Calculated properties

Within r²SCAN+rVV10, Au1 La1 Te2 (Pbcm, no. 57) is found to have a centre of gravity of the occupied Te 5s states with respect to the top of the valence band of -10.90 eV, a Te 5p PDOS per atom integrated over occupied states of 4.4 and a centre of gravity of the occupied Te 5p states with respect to the top of the valence band of -2.36 eV.

Within r²SCAN+U, Sr3Ca5Mn4Fe4O24 (Cm) is found to have a Sr 4d partial density of states at the Fermi level per eV per Sr atom of 0.005, a Ca 3d partial density of states at the Fermi level per eV per Ca atom of 0.005, a Mn 3d partial density of states at the Fermi level per eV per Mn atom of 0.060, a Fe 3d partial density of states at the Fermi level per eV per Fe atom of 0.16 and an O 2p partial density of states at the Fermi level per eV per O atom of 0.13.

Na1 O14 P4 Ru2 (P-1, no. 2) was studied in HSE06, where its calculated band gap in one spin channel equals 3.87 eV.

Al2 Mg1 S4 (I-4, no. 82) was studied in r2SCAN, where its bulk modulus B equals 44 GPa.

Within r2SCAN, Ni3 Zn1 Zr2 (P6$_3$/mmc, no. 194) is found to have a DOS at E$_F$ of 1.09 per eV per atom.

Within r2SCAN, C1 F3 K1 O1 (P2$_1$/c, no. 14) is found to have a formation energy per atom of -2.15 eV/atom.

SiPF (R3m) was studied in r²SCAN+rVV10, where its average net Bader charge per Si atom equals 2.51 e, its average net Bader charge per P atom equals -1.62 e and its average net Bader charge per F atom equals -0.89 e.

Within r2SCAN, Al2 K1 O6 P1 (C2/c, no. 15) is found to have a hole effective mass at 20 degrees from the direction perpendicular to the ab plane of 4.9 m₀, a m$_h$* (20° from a) of 6.5 m₀ and a b-axis hole effective mass of 19 m₀.

Li3Co4O8 (R-3m) was studied in r²SCAN+U, where its hole effective mass in the ab plane equals 4.7 m₀ and its m$_h$* (∥ c) equals 4.5 m₀.

Within HSE06, C12H17NOZn (P-1) is found to have a calculated band-gap energy of 2.86 eV.

V4CoGaC2 (P-6m2) was studied in r2SCAN, where its DOS at E$_F$ equals 0.44 per eV per atom.

Co4 Ge4 Sr3 (I-43m, no. 217) was studied in r2SCAN, where its minimum Co–Ge interatomic distance equals 2.37 Å and its minimum Sr–Ge interatomic distance equals 3.07 Å.

Within r2SCAN, Ca8 Cu1 N2 (C2/m, no. 12) is found to have an electron population outside the atomic regions per formula unit of 2.83.

Cl1 H1 I2 K2 O6 (Pca2$_1$, no. 29) was studied in r2SCAN, where its elastic stiffness C11 equals 67.1 GPa, its elastic stiffness C12 equals 18.0 GPa, its elastic stiffness C13 equals 15.3 GPa, its elastic stiffness C22 equals 38.0 GPa, its elastic stiffness C23 equals 15.7 GPa and its elastic stiffness C33 equals 37.0 GPa.

YSc3 (P-6m2) was studied in r2SCAN, where its DOS at E$_F$ equals 0.78 per eV per atom.

Al7 La3 Rh4 (C2/m, no. 12) was studied in r2SCAN, where its imaginary part of the interband dielectric function at 3 eV equals 12 and its imaginary part of the interband dielectric function at 5 eV equals 8.4.

S3 Sc2 (Pnma, no. 62) was studied in r2SCAN, where its b-axis hole effective mass equals 0.34 m₀, its m$_h$* (∥ c) equals 1.4 m₀ and its m$_h$* (∥ a) equals 2.8 m₀.

Ba3Si2B6O16 (P-1) was studied in r2SCAN, where its bulk modulus B equals 87 GPa.

Within r2SCAN, Ni2Pt (C2/m) is found to have a formation energy per atom of -0.09 eV/atom.

Within r2SCAN, N2 Pr4 Se3 (C2/c, no. 15) is found to have a Pr 5d PDOS per atom integrated over occupied states of 1.7, a centre of gravity of the occupied Pr 5d states with respect to the top of the valence band of -2.23 eV, a N 2p PDOS per atom integrated over occupied states of 4.0, a centre of gravity of the occupied N 2p states with respect to the top of the valence band of -1.21 eV, a Se 4p PDOS per atom integrated over occupied states of 4.7 and a centre of gravity of the occupied Se 4p states with respect to the top of the valence band of -1.88 eV.

B2 Rh1 Ta2 (P4/mbm, no. 127) was studied in r2SCAN, where its bare intraband plasma frequency ħω_p equals 3.43 eV, its smallest principal value of unscreened ħω_p equals 3.17 eV, its solar absorptance at zero transmittance equals 47 %, its fraction of daylight transmitted by a 10-nm-thick film equals 21 %, its width of the photon-energy range with hyperbolic dispersion equals 0.00 eV and its interband ε$_2$ averaged over 800–2500 nm equals 32.

Cu1 La2 O6 Sn1 (P2$_1$/m, no. 11) was studied in r²SCAN+U, where its formation energy per atom equals -2.70 eV/atom.

Rb3TiCl4F2 (I4/mmm) was studied in r²SCAN+U+rVV10, where its EFG V$_{zz}$ (Ti) equals -3.23 ×10²¹ V/m², its (V$_{xx}$ − V$_{yy}$)/V$_{zz}$ at the Ti site equals 0.00, its magnitude of C$_Q$(Ti) equals 19.3 MHz, its highest-frequency Ti NQR line equals 4.14 MHz, its EFG V$_{zz}$ (Cl) equals 4.74 ×10²¹ V/m² and its (V$_{xx}$ − V$_{yy}$)/V$_{zz}$ at the Cl site equals 0.14.

Within r2SCAN, Al1 Ba1 F6 (R-3m, no. 166) is found to have a calculated band-gap energy of 0.00 eV.

Within r2SCAN, MnPt3 (I4/mmm) is found to have an imaginary part of the interband dielectric function at 3 eV of 14 and an imaginary part of the interband dielectric function at 5 eV of 5.1.

Within GW (G₀W₀@r²SCAN), Ca3Bi2Te6 (R-3m) is found to have a calculated band-gap energy of 1.47 eV.

Within r2SCAN, Fe1 Mg1 Rh14 (P4/mmm, no. 123) is found to have a Fe 3d partial density of states at the Fermi level per eV per Fe atom of 0.49 and a Rh 4d partial density of states at the Fermi level per eV per Rh atom of 1.09.

Mn(BF4)F (C2/c) was studied in r²SCAN+U, where its elastic stiffness C44 equals 7.0 GPa, its elastic stiffness C55 equals 35.1 GPa, its elastic stiffness C66 equals 7.6 GPa, its elastic stiffness C15 equals 18.7 GPa, its elastic stiffness C25 equals -3.1 GPa and its elastic stiffness C35 equals -13.8 GPa.

Cu1 Pa1 S5 Sn2 (Cmc2$_1$, no. 36) was studied in r²SCAN+rVV10, where its CBM effective mass equals 8.90 m₀.

Within r2SCAN, Bi1 Ta1 Ti6 (Amm2, no. 38) is found to have a volume scaling exponent of the magnetic moment of 2.03 and a hydrostatic bulk modulus of 111 GPa.

CsHSeO4 (P21/c) was studied in r2SCAN, where its energy separation between the two highest valence bands equals 0.00 eV.

La2 Se4 Sr1 (Fd-3m, no. 227) was studied in r²SCAN+rVV10, where its EFG V$_{zz}$ (Sr) equals 0.00 ×10²¹ V/m², its EFG V$_{zz}$ (La) equals -4.54 ×10²¹ V/m², its (V$_{xx}$ − V$_{yy}$)/V$_{zz}$ at the La site equals 0.00, its magnitude of C$_Q$(La) equals 22.6 MHz, its highest-frequency La NQR line equals 4.85 MHz and its EFG V$_{zz}$ (Se) equals -0.66 ×10²¹ V/m².